DFT results

- Si0.5Ge0.5(100)-(2×1), with one H on each dimer atom, reaction Si-H* + SiMe3(NMe2) → Si-SiMe3* + HNMe2 (ligand exchange on a hydrogen-ended surface), 1.22 nm² cell: HSE06-D3(BJ)//r2SCAN+rVV10 (remark: not checked against measurements; one random arrangement of the alloy) forward reaction barrier from the adsorbed state 1.12 eV, relative energy of the transition state (zero = separated reactants) 0.55 eV, backward barrier from the adsorbed products 1.07 eV, energetic span δE, max(Ej − Ei) with state j after state i, desorption included 1.12 eV
- otherwise H-passivated Si(001)-2×1 surface with rebonded SB steps, reaction Si2Cl6(g) → Si2Cl5* + Cl* (dissociative adsorption) at two neighbouring rebonded atoms at a step's foot (bare Si and bare Si), 4.73 nm² surface cell: RPBE//r2SCAN+rVV10 (remark: r2SCAN+rVV10 missed its lab check on barriers; a higher saddle may lie on the way; the saddle covers only part of the step) forward reaction barrier from the adsorbed state 0.62 eV, relative energy of the transition state (zero = separated reactants) 0.75 eV, reverse activation energy 2.38 eV, overall reaction barrier, maximum energy rise from any state to a subsequent state 0.75 eV
- GaN (10-10) surface, otherwise clean, reaction Ga(CH3)2* → GaCH3* + CH3* (decomposition of an adsorbed fragment; the group's CH3 moves to a surface Ga atom that is three or more bonds from its site, and its Ga atom bonds to a surface N atom that is two bonds from its site) at two bonded surface atoms (Ga-H and N-Ga(CH3)2), 1.32 nm² surface cell: ωB97M-V//r2SCAN+rVV10 (remark: r2SCAN+rVV10 missed its lab check on barriers) forward activation energy 0.24 eV, reverse activation energy 0.40 eV
- α-cristobalite SiO2(101) with 4.9 F per nm², etch step (*O)2SiF2 + H(g) → (*O)SiHF2 + *O• (H• breaking the Si-O back bond, from the Si side; once the site has reacted with 1 HF), 1.63 nm² cell: RPBE//r2SCAN+rVV10 (remark: r2SCAN+rVV10 missed its lab check on barriers; semilocal DFT tends to lower or remove radicals' barriers) intrinsic barrier from the adsorbed state 1.93 eV, apparent activation barrier relative to the separated reactants 1.99 eV, Ea,rev (from an intermediate) 0.59 eV, overall activation energy, taken as the largest climb from any state to a later one 1.99 eV
- amorphous HfO2 film surface carrying 6.7 fluorine atoms per nm², etch step *HfF4 + *O + HF(g) + HF(g) → *HfF4-F + *O-H + HF(g) (HF splitting its H-F bond over HfF4 and O, with a second HF as the proton's relay), one Hf at the site coordinated before the step to O at 1.96, 2.03 and 2.03 Å and F at 2.16, 2.18, 2.25 and 2.43 Å, 1.19 nm² simulation cell: HSE06-D3(BJ)//r2SCAN+rVV10 (remark: not checked against measurements; a barrierless path may exist; a higher saddle may lie on the way; one patch of a glass that a learned potential made; one site of one small amorphous model; the saddle covers only a later part of the step; the saddle may be that of another motion; the surface is metastable, as it has a lower form) Ea from the initial state of the path 0.51 eV, apparent activation barrier relative to the separated reactants -1.54 eV
- Si3N4 (amorphous, surface NH2: 4.3 nm⁻², surface NH: 4.3 nm⁻²), etch step (*N)SiF3 + HF(g) + NH3(g) → *NH + NH3(g) + SiF4(g) (HF breaking the last Si-N back bond, with NH3 as the proton's relay; once the site has reacted with 2 HF; the site also has a dative bond to *NH2), initial d(Si–F) = 1.61, 1.61 and 1.63 Å, d(Si–N) = 1.73 and 2.15 Å at the reacting Si, 1.73 Å bond cleaved, 1.16 nm² supercell: HSE06-D3(BJ)//r2SCAN+rVV10 (remark: r2SCAN+rVV10 missed its lab check on barriers; a higher saddle may lie on the way; its edge-sharing tetrahedra may be unusually reactive; one patch of a glass that a learned potential made; one site of one small amorphous model; the surface is metastable, as it has a lower form) ΔE‡ relative to the adsorbed reactants 1.15 eV, transition state energy ETS referenced to the free reactants -0.18 eV
- bare TiN(100), reaction [C2H3O2]* + MoCl5 → Cl* + [C2H3O2]MoCl4* at a full inhibitor layer of acetic acid (bound by AcOH → C2H3O2* + ½ H2; 5.6 per nm²), 1.78 nm² cell: optB88-vdW//r2SCAN+rVV10 (remark: not checked against measurements; from a constrained structure, not a true saddle; the adsorbed precursor is ionized, so this holds only at about one per cell) transition-state energy relative to the adsorbed state 0.81 eV